Calculated properties

monoclinic As2S2Te in C2/m, #12, scheme: MBD, parts: chains by the tool for HSE06 with many-body dispersion => HSE06 chain binding energy without vdW correction 11 meV/Å